Computed values

According to rev-vdW-DF2, SiH3N(CH3)2* dissociation to SiH2N(CH3)2* + H* on Ni-terminated δ-Ni2Si(100) (cell axes ordered b < a < c) (remark: it probably has a faster way to split) has a breaking Si-H bond distance at the TS of 2.03 Å, a transition-state imaginary-mode wavenumber with immobile slab atoms, sign dropped of 337 cm⁻¹, a net Bader charge of the adsorbate at the transition state of 0.10 e and an E_ZPE(TS) − E_ZPE(IS) of -0.09 eV. According to r2SCAN+rVV10//PBE0-D3(BJ), the gas-phase reaction WOF2 → WF2 + O (remark: not checked against measurements; spin-orbit coupling is treated only roughly; a ground state's spin is unsure) has a ΔrH(298 K) of 782.7 kJ mol⁻¹. According to RPBE on rescaled rev-vdW-DF2 geometries, a substitutional As atom in the top layer of W(110) (remark: the same calculation in rev-vdW-DF2 missed its lab check on pure metals) has an As-on-W defect formation energy E_f (chemical potentials: gas-phase AsH3 − 3/2 H2 for As, elemental solid for W) of -1.48 eV and an E_segr from a like site at 4.4 Å depth to this site (negative if exothermic) of -2.84 eV. At the HSE06 ΔSCF on r2SCAN+rVV10 geometries level, an N atom (in H2HfI2N; bonded to 2 H and Hf; accepting an H bond from O) of the adsorbed product of the step O-HfI3* + NH3 → O-HfI2(NH2)* + HI (earlier: HfI4 binds at O-H and loses I as HI) on (101) surface of α-cristobalite SiO2 with a single-silanol density of 4.9 nm⁻² (surface coverage 0.61 nm⁻²) (remark: its lab check passed, but had no case like this; the product may have lower forms) shows a BE(N 1s) relative to E_vac of the surface prior to adsorption (single-line experimental calibration) of 403.89 eV. At the DFT (r2SCAN) level, wurtzite AlN with Ca on 8.33% of the cation sites and Zr on 8.33% of the cation sites ((0001) film at +1% biaxial strain, one quasi-random Al40Ca4Zr4N48 cell) (remark: not checked against measurements) shows a c-axis longitudinal speed of sound under open-circuit conditions of 9.36 km s⁻¹. According to r2SCAN with HSE06 band edges, gallium on the carbon site in beta-silicon carbide (under the most favourable growth conditions for the dopant, Δμ_Ga = 0 eV and Δμ_C = -0.59 eV relative to the elemental phases) (remark: not converged with the cell's size; not checked against measurements) has a formation energy (charge +2, Fermi level at VBM) of 3.81 eV, a formation energy (charge +1, Fermi level at VBM) of 4.67 eV, a formation energy (charge 0, Fermi level at VBM) of 5.98 eV, a formation energy (charge -1, Fermi level at VBM) of 7.78 eV and an E_form (EF at midgap) of 5.78 eV. At the DFT (r2SCAN) level, tetragonal SrIrGe3 [I4mm] (r2SCAN-relaxed structure) shows a ρ₀λ product along a (constant mean free path approximation) of 24.3 ×10⁻¹⁶ Ω m², a product of bulk resistivity and electron mean free path for current along c, with constant mean free path of 14.3 ×10⁻¹⁶ Ω m² and a ρ0λ from the directionally averaged conductivity in the constant-mean-free-path approximation of 19.7 ×10⁻¹⁶ Ω m². According to HISS, Si dangling bond back-bonded to two N and one O near the Si2N2O/Si(001) interface (3.5 Å into the amorphous Si2N2O from interface 1, total charge 0, reaction: Si• + H2O → Si-OH + H) (remark: one path at one site in one model; the released atom ends up bonded, not free; not checked against measurements) has a forward reaction barrier of 1.27 eV, a reverse reaction barrier of 1.34 eV and an energy difference between final and initial states, E_f − Ei of -0.07 eV. At the hybrid DFT (HSE06) level, gold adatom on a free-standing trigonal-prismatic (2H) MoS2 monolayer shows a favoured charge state q for EF in the middle of the gap of 0.00 e, a highest thermodynamically stable charge state of 1 e and a most negative thermodynamically stable charge of 0.00 e. According to r2SCAN-D4//PBE0-D3(BJ), the gas-phase reaction GeH3(OiPr) → GeH3 + OiPr (remark: not checked against measurements) has a BDE at 298 K of 341.0 kJ mol⁻¹. At the r2SCAN + dilute-defect thermodynamics level, tetragonal Al4Ca [I4/mmm] (off-stoichiometric, +0.2 at.% Al) (remark: this method missed its lab check on diffusion in compounds) shows a Q_eff for basal-plane diffusion via Al vacancies at 300 °C, E_f + Em of 1.01 eV, a total effective activation energy Q for diffusion perpendicular to the c axis by the Ca antisite/vacancy defect pair at 300 °C, sum of formation and migration terms of 4.76 eV and a Q_eff (E_f + Em) for diffusion via Al interstitials, ⊥ c, 300 °C of 2.24 eV. At the r2SCAN ΔSCF on r2SCAN+rVV10 geometries level, an F atom (in F4Mo; bonded to Mo; one of 3 alike) of reacted MoF6 (split into F4Mo (on Mo and O) and 2 × F (on Mo)) on Mo(110), with half a layer of O in threefold hollows (2×1) (coverage 0.89 per nm²) (remark: its lab check passed, but had no case like this; other products may be lower) shows a F 1s core-level binding energy (CLBE, Fermi-level reference, aligned to one measured peak) of 683.71 eV. At the r2SCAN on r2SCAN+rVV10 geometries level, one triplet O2 molecule in porous organosilicate glass (SiCOH) with two methyl groups to three Si (modelled as Si27C18O45H54) (at one cell's bottleneck, centred 2.96 Å from the nearest atom of the undisturbed glass, closest contact O to H 2.92 Å) (remark: not checked against measurements; the glass is a bond-switching model; the search can miss sites where the gas takes an electron or reacts; a lower path may be missing; the top is approximate, as no saddle converged) shows an Ea for permeation (highest transition state on the easiest route through the glass vs. the free gas) of -0.04 eV and a diffusion barrier (highest point on the lowest-barrier path through the glass, relative to the lowest-energy site) of 0.03 eV. According to LAK on r2SCAN geometries, a Zn atom (bonded to 4 O; 3.29 Å from the defect) at an O vacancy holding two H (charge +2; as one H on metal and a hydroxyl; the missing O was bonded to 1 In, 1 Ga and 1 Zn; nearest metals Zn at 1.9 Å, In at 2.1 Å, Ga at 2.7 Å, Zn at 3.4 Å and Zn at 3.4 Å) in amorphous InGaZnO4 of low density (5.53 g/cm³) (remark: such values missed their lab check; a learned potential made the glass) has a ⁶⁷Zn quadrupolar coupling constant C_Q of 29.1 MHz. At the optB86b-vdW level, a 4-layer stack of InSe in AbbA BccB AbbA BaaB stacking (site order: bottom to top, uppercase = anion) (remark: not checked against measurements) shows a ⟨φ⟩_2 − ⟨φ⟩_1 (layer averages of the electrostatic potential at the atoms, numbered from the lowest layer) of 8.6 mV, a ⟨φ⟩_3 − ⟨φ⟩_2 (layer averages of the electrostatic potential at the atoms, numbered from the lowest layer) of 8.9 mV and a ⟨φ⟩_4 − ⟨φ⟩_3 (layer averages of the electrostatic potential at the atoms, numbered from the lowest layer) of -20.7 mV. According to rev-vdW-DF2, Cu in place of one Al atom 2.2 Å below the Al/Rh-terminated RhAl(110) surface (remark: run without spin, though it may be magnetic) has a signed vertical distance of Cu above the clean slab's top atoms of -2.23 Å, a Δr(Cu) relative to the lattice site of 0.05 Å, a nearest-neighbor Cu–Rh distance of 2.54 Å, a nearest-neighbor Cu–Al distance of 2.93 Å, a QTAIM charge of Cu of 0.12 e and a Δr_max (host atoms) of 0.09 Å. According to r2SCAN+rVV10, the etch step *AlCl + *Cl → AlCl2(g) (the Al is an adatom, and takes Cl from the terrace) on RuAl(110) with 4.0 chlorine atoms per square nanometre on the terrace (periodic surface cell, 1.00 nm² in area) (remark: not checked against measurements; r2SCAN+rVV10's magnetism here may be an artefact) has a surface reaction energy before product desorption of 0.26 eV and an E_rxn to the adsorbed product (lowest-energy configuration found) of 0.16 eV. According to ωB97M-V/SMD//B3LYP-D4, the aqueous oxidation of the Si-Si bond of SiH(OSiH3)2-SiH3 (a cluster model of silicon's native oxide) by peracetic acid (extra explicit H2O: 3, etchant: 1 mol/L, reaction type: multistep oxidation) (remark: this method missed its lab check) has a Gibbs energy of activation at 25 °C taken as the largest increase from the reactants or any preceding minimum of 81.4 kJ mol⁻¹, a log10 of the Eyring rate constant per bond (s⁻¹) at 25 °C and 1 M etchant of -1.5 and a log k2 (Eyring, per bond, k2 in M⁻¹ s⁻¹, 25 °C, infinite dilution) of -1.5. According to DFT (PBEsol), interstitial B at the coincidence interface of Al3Sc(111) with N-terminated TiN(111) (one solute atom per 0.87 nm², matched at 1:4 surface cells, rotated by 0°, TiN strained by -3.4% and -3.4%) (remark: the same calculation in r2SCAN missed its lab check; an idealized interface, with no sites tried inside the TiN; the conductor would break within itself first) has a Rice-Wang strengthening energy per solute atom (positive = strengthening, negative = embrittling), solute remaining on the Al3Sc surface of -0.95 eV. According to HSE06 on r2SCAN geometries, an H atom (neighbours Zn at 1.69 Å (which has 4 O), Zn at 1.82 Å (3 O), In at 2.13 Å (4 O); nearest O at 2.53 and 2.58 Å) at interstitial H (charge -1; as H on metal; nearest metals Zn at 1.7 Å, Zn at 1.8 Å, In at 2.1 Å, Zn at 3.1 Å and Zn at 3.7 Å) in amorphous indium-zinc oxide (1:2 In:Zn) (remark: such values missed their lab check, which had only other elements; a learned potential made the glass; usually not the lowest form at this charge) has a NQCC C_Q for ²H of 0.056 MHz and a ηQ of 0.61. At the DFT (LDA) level, wurtzite AlN with Zn on 16.7% of the cation sites and Zr on 16.7% of the cation sites (stress-free, one quasi-random Al32Zn8Zr8N48 cell, uniform polarization reversal through the layered hexagonal structure) (remark: the same calculation in r2SCAN+rVV10 missed its lab check; real films switch at far lower fields) shows an Ec (intrinsic, max. path slope, forward) of 17.7 MV/cm and an intrinsic coercive field from the maximum slope of the switching path, backward of 17.4 MV/cm. At the HISS level, Cd on Al's site in α-Al2O3 [R-3c] (net spin 1 μB at charge 0 and 0 μB at charge -1) shows a ΔQ in the one-dimensional configuration coordinate diagram (0/-1) of 1.59 amu^½ Å and a largest shift in atomic position between the relaxed 0 and -1 charge states of 0.16 Å. At the r2SCAN ΔSCF level, an O atom (of a hydroxyl; neighbours In at 2.17 Å (which has 6 O), In at 2.35 Å (6 O); H at 0.995 Å; 0.99 Å from the defect) at interstitial H (charge +1; as a hydroxyl; nearest metals In at 2.4 Å, In at 2.4 Å, In at 2.8 Å, In at 2.9 Å and In at 3.3 Å) in a-In2O3 (remark: a learned potential made the glass; without the cell's charged background, about 0.2 eV higher per unit of positive charge) shows a core-electron binding energy shift ΔCEBE of O 1s from the O mean in the defect-free film of 0.90 eV. At the DFT (r2SCAN) level, an In atom (bonded to 5 O; 2.91 Å from the defect) at interstitial H (charge +1; as a hydroxyl; nearest metals Zn at 2.2 Å, In at 2.5 Å, In at 2.6 Å, In at 2.7 Å and In at 2.9 Å) in a-InGaZnO (In:Ga:Zn = 10:1:1) (remark: not checked against measurements; a learned potential made the glass; without the cell's charged background, about 0.2 eV higher per unit of positive charge; with the core hole its sign may differ) shows an initial-state ΔBE(In 1s) vs. the In mean in the defect-free film of -0.31 eV and an In 1s binding energy shift without final-state effects, relative to the same atom in the absence of the defect of 0.19 eV.